Simulation summary

[HSE06] InGa5AlAs7 (space group R3m), neutral As vacancy (site 1 of 7), 42-atom cell: theoretical largest eigenvalue gap in the neighborhood of the Fermi level = 0.231 eV, theoretical energy separation between the highest filled and lowest empty states = 0.000 eV